First-principles data

a-InGaZnO4 (cooling rate 270 K/ps), O atom (bonded to 2 In and 2 Zn; 3.07 Å from the defect) at interstitial H (charge -1; as a hydroxyl; nearest metals Zn at 2.2 Å, Zn at 2.3 Å, In at 2.5 Å, In at 2.6 Å and In at 2.7 Å) by LAK on r2SCAN geometries (remark: such values missed their lab check; a learned potential made the glass; metals trap two of the electrons, and in HSE06 such forms are almost never as stable as charge +1; includes a lasting rearrangement of the glass) => NQCC C_Q for ¹⁷O -1.95 MHz